First-principles data

Within TASK, BeAg2SiTe3S (P1) is found to have a conduction-band effective mass of 0.35 m_0. Within LDA, Cs2KRbSe6 (Cm) is found to have a conduction-band effective mass of 0.55 m_0. ZrGeSiN4 (Imma) (biaxially strained by +1% in the (001) plane, cell otherwise fixed) was studied in r2SCAN, where its conduction-band effective mass equals 0.37 m_0. Within rev-vdW-DF2, GaS (R-3m) ((10-10) biaxial strain, ε = +2%) is found to have a conduction-band effective mass of 0.19 m_0. TiSiO4 (I41/a) (+4.5% uniaxial strain along [110], other dimensions held) was studied in PBEsol (remark: doubtful), where its conduction-band effective mass equals 3.66 m_0. Within PBEsol, Rb2CuRhF6 (Fm-3m) is found to have a conduction-band effective mass of 1.21 m_0. SnS2 (Fd-3m) (at 2 gigapascals) was studied in LDA, where its conduction-band effective mass equals 0.39 m_0. Within AM05, wolframite InNbO4 ((001) biaxial strain, ε = +2%) (remark: doubtful) is found to have a conduction-band effective mass of 1.03 m_0.